r2SCAN meta-GGA gives W2PN3 (Cm) a mean atomic volume of 11 Å³/atom.

PET-OMat-S (machine-learned potential) predicts that TaNb3C4 (Pm-3m) has a mean atomic volume of 11 Å³/atom.

SevenNet-l3i5 (machine-learned potential) gives Nb₃Ta₂HfN₆ (Pm, No. 6) a mean atomic volume of 11 Å³/atom.

MACE-MPA-0 (machine-learned potential) gives GdCo3Ni2 (Cmmm) (remark: not the ground state) a mean atomic volume of 14 Å³/atom.